Calculated properties

| Formula | Symmetry | Case | Method | Remark | Result |
|---|---|---|---|---|---|
| (0001) surface of β-Si3N4 with 6.0 NH2 nm⁻² and 6.0 NH nm⁻² | - | etch step (*N)SiF3 + HF(g) → *NH + SiF4(g) (HF breaking the last Si-N back bond, with a neighbouring group of the surface as the proton's relay; once the site has reacted with 2 HF), surface unit cell of 1.50 nm² | r2SCAN+rVV10 | - | length of the new N-H bond in the product (shorter of two) 1.01 Å; length of the new N-H bond in the product (longer of two) 1.01 Å |
| orthorhombic Si2N2O | Cmc21 | Mn-on-Si substitution (Mn_Si), charge +1, spin 1, about C1 symmetry, nucleus: Si with 1 O at 1.61 Å and 3 N at 1.71 to 1.76 Å, 3.12 Å from the atom with the most spin | PBEsol on HSE06 geometries | the isotropic part lacks core polarization | isotropic ²⁹Si hyperfine coupling a -8.37 MHz; axial ²⁹Si hyperfine coupling b (A∥ = a + 2b) -1.07 MHz |
| gas-phase abstraction pathway from SnCl4 + GeH3 to SnCl3 + GeH3Cl | - | - | ωB97X-D3(BJ) | - | Sn-Cl distance (reacting bond in the first reactant) 2.28 Å; Sn-Cl Mayer bond order (reacting bond in the first reactant) 1.04; Hirshfeld charge on the Sn in the first reactant 0.56 e |
| 2H-MoS2 (P63/mmc) substitutionally doped with rhenium to 5.8×10²⁰ cm⁻³ (3.12% of the molybdenum sites) | - | bulk layered material, ordered neutral dopants, lattice constants fixed at pristine r2SCAN+rVV10 values, SOC neglected | LAK on r2SCAN+rVV10 geometries | the same calculation in HSE06 missed its lab check; the sampled k-points may miss some valleys | optical effective mass (undoped host with as many electrons in jellium) 0.714 m_e; unscreened plasma energy (undoped host with as many electrons in jellium) 1.05 eV |
| RhCl3 on CO-precovered Rh(111) (9.9 CO/nm²) | - | 1.01 nm² surface supercell | rev-vdW-DF2 | - | net Bader charge on the adsorbate -0.16 e; work function change on adsorption -0.39 eV; highest harmonic wavenumber of the adsorbate 393 cm-1 |
| BPSG oxide with atomic ratios B/Si = 3/14 and P/Si = 2/14 (simulation cell Si28B6P4O75) | - | reaction B-O + H2S → B-SH + H-O of one molecule with one B-O bond, one site chosen for a low-lying TS, bond length 1.37 Å, attacked B neighbors: 3 O, leaving O neighbors: 1 B + 1 Si, B–O–Si angle: 127° | PBE0-D3(BJ) on r2SCAN+rVV10 geometries | the glass is a bond-switching model | calculated gap of the cell at Γ (before the molecule comes) 7.81 eV; calculated gap of the cell at Γ (with the molecule beside it, before it reacts) 6.48 eV; calculated gap of the cell at Γ (at the transition state) 7.14 eV; calculated gap of the cell at Γ (in the product) 6.49 eV |
| Pt substituted at the Ta position in non-crystalline Ru50Ta50 | - | mean of the per-site values | r²SCAN | not checked against measurements; a learned potential made the glass; only 2 sites gave a value | substitution energy (against bulk Pt and bulk Ta) -0.38 eV |
| Zr | P63/mmc | (11-20) surface, 16.2 Å slab, relaxed in the 1×1 cell, cut between atomic planes 1.62 Å apart, for the Zr atom 1.50 Å below the outermost atom | r²SCAN | r2SCAN probably overstates the clean faces' magnetism | outward displacement from the bulk site -0.04 Å; lateral displacement from the bulk site 0.04 Å; shortest Zr-Zr distance 3.031 Å |